| compound | space group | theory | result |
|---|---|---|---|
| CrRh5Ir2 | #139 | r2SCAN | bare Drude plasma energy 7.16 eV; lowest of the three principal unscreened plasma energies 6.61 eV; energy of the lowest plasmon mode 9.04 eV; localised surface plasmon Q factor (−ε_1/ε_2) for 633 nm light 0.62; percentage of solar radiation absorbed by an opaque slab 22 %; light transmittance τ_v of a 10 nm layer 9 % |
| ScRh2PdB | P4/mmm | r2SCAN | formation energy from the elements -0.78 eV per atom |